* SnSi4C3Ge2 in P3m1, neutral missing Ge atom (3-fold site), 30-atom simulation cell: GFN1-xTB (tight binding) density of states N(E) averaged over approximately EF ± 0.4 eV 0.148 states/eV per atom
* TaWSi2C4 in P3m1, B substituting for C (next to 3 Si and 1 Ta), 1 in 16: r2SCAN density of states N(E) averaged over approximately EF ± 0.4 eV 0.327 states/eV per atom
* TaW3Si8 in Cmmm: PBEsol density of states N(E) averaged over approximately EF ± 0.4 eV 0.234 states/eV per atom
* SnGe10Si in Pm, neutral missing Ge atom (site 10 of 10), 24-atom simulation cell: PBEsol+D3(BJ) density of states N(E) averaged over approximately EF ± 0.4 eV 0.221 states/eV per atom
* W3VS8 in P-6m2, Bi substituting for W (site 2 of 2), 11.1% Bi: r²SCAN+rVV10 density of states N(E) averaged over approximately EF ± 0.4 eV 0.194 states/eV per atom, spin polarization ratio near the Fermi energy -22.93 %, total spin moment ms of the cell 2.791 μ_B, max. atomic spin moment ms 0.982 μ_B
* Sr2TiNbO6 in Fm-3m: PBE density of states N(E) averaged over approximately EF ± 0.4 eV 0.205 states/eV per atom
* NbAl12 in Im-3, neutral missing Al atom, 26-atom simulation cell: PBE density of states N(E) averaged over approximately EF ± 0.4 eV 0.494 states/eV per atom
* pyrite-type PdSb2, Ge substitutional on Sb, 12.5% Ge doping: PBE density of states N(E) averaged over approximately EF ± 0.4 eV 0.401 states/eV per atom
* Zr2N in P4_2/mnm, S substitutional on N, site fraction 1/8: r2SCAN density of states N(E) averaged over approximately EF ± 0.4 eV 0.439 states/eV per atom
* NbMo3S8 in Imm2: r2SCAN (remark: doubtful) density of states N(E) averaged over approximately EF ± 0.4 eV 0.228 states/eV per atom
* MoN in P6_3/mmc: r2SCAN density of states N(E) averaged over approximately EF ± 0.4 eV 0.397 states/eV per atom
* fcc Sc: PBE density of states N(E) averaged over approximately EF ± 0.4 eV 1.907 states/eV per atom
* Pd4GeSi in P-6, Ga substituting for Ge (site 3 of 3), 1 in 6: PBEsol density of states N(E) averaged over approximately EF ± 0.4 eV 0.260 states/eV per atom
* NiSi2 in Fm-3m, Co substitutional on Ni, site fraction 1/16: AM05 (remark: doubtful) density of states N(E) averaged over approximately EF ± 0.4 eV 0.309 states/eV per atom
* RuCoNi2Si8 in R-3m: r2SCAN density of states N(E) averaged over approximately EF ± 0.4 eV 0.241 states/eV per atom
* Mo4GaSe4S4 in Cm, neutral missing S atom (site 3 of 3), 26-atom simulation cell: PBEsol (remark: doubtful) density of states N(E) averaged over approximately EF ± 0.4 eV 0.368 states/eV per atom, spin polarization ratio near the Fermi energy -6.38 %